compound	system	functional	remark	double donor level (+/2+) above E_v [eV]	double donor level (+/2+) below E_c [eV]	donor level (0/+) above E_v [eV]	donor level (0/+) below E_c [eV]
m-HfO2	Ni in an interstitial position (Ni_i)	DD-RSH-CAM	a lower state may be missing; less sure for a partly filled d or f shell; this method missed its lab check	3.96	2.82	6.03	0.76